DFT results

AlPtMo6 in Pm-3 | EAM (force field) (remark: without LO-TO splitting) | maximum zone-center phonon frequency (no LO-TO splitting): 332 cm^-1
Sn3Si3C2Ge4 in Pmm2 | PBE | electronic density of states near the Fermi level (within about 0.4 eV): 0.145 states/eV per atom